Computed values

SOGGA gives MgCdSn8Te10 (space group P4/m) a CdSn4Te5–MgSn4Te5 mixing energy (I4/m endmembers as reference) of 0.363 meV atom⁻¹.